Al8CoFeHf2 (space group I4/mmm)
functional: HISS
magnetic moment per atom: 0.11 μB per atom